First-principles data

* La2ScInO6 [P2_1/c]: HSE06 computed minimum direct band gap 5.243 eV
* LiPt3 [Pm-3m], on the lattice of ErPt3: PBEsol (remark: doubtful) density of states N(E) averaged over approximately EF ± 0.2 eV 0.761 states/eV per atom, mean Fermi velocity ⟨vF⟩ 4.110 10⁵ m/s
* Ni2GeSi [P2_1/m], +2% isotropic strain within the (001) plane: LAK density of states N(E) averaged over approximately EF ± 0.2 eV 0.252 states/eV per atom
* Ir4CuAl3 [Pmmm], external pressure of 1.5 GPa: PBEsol density of states N(E) averaged over approximately EF ± 0.2 eV 0.384 states/eV per atom